Crystal, Case, Theory, Remark, Change in adsorption energy relative to the clean surface (positive = weaker binding) [eV]
atomic H adsorbed on Ir(111) precovered with 3.7 N per nm², 1.61 nm² cell, optB88-vdW//rev-vdW-DF2, the same calculation in rev-vdW-DF2 missed its lab check on clean surfaces; the clean surface's cell may differ in width, 0.03
SiH3N(CH3)2_ad on the Si termination of tetragonal MoSi2(112) already bearing Cl adatoms at an areal density of 8.1 nm⁻², 1.24 nm² surface supercell, RPBE//rev-vdW-DF2, the same calculation in rev-vdW-DF2 missed its lab check on clean surfaces; the surface itself rearranges; the layer has a lower arrangement that the search missed; may include a further rebuilding of the surface; it binds differently on the clean surface, 0.62